Simulation summary

Formula & Space group & System & Theory & Remark & Defect formation enthalpy ΔHf [eV] \\
\hline
CaPt₂B₂C & I4/mmm & V_B⁰, 30-atom supercell, elemental reference states & HSE & doubtful: it includes the strain energy of another functional's geometry & 3.07 \\
Zn₂SeTe & R3m & Te_Zn⁰ (next to 3 Se and 1 Te), 28-atom supercell, elemental reference states & GGA-PBEsol & - & 2.82 \\
MgZn₂Te₃ & Cmc2₁ & V_Zn⁰ (site 1 of 2), 24-atom supercell, elemental reference states & SevenNet-0 (machine-learned potential) & - & 1.65 \\
MgZn₇O₈ & C2 & V_O⁰ (site 2 of 4), 32-atom supercell, elemental reference states & HSE & doubtful: it includes the strain energy of another functional's geometry & 3.96 \\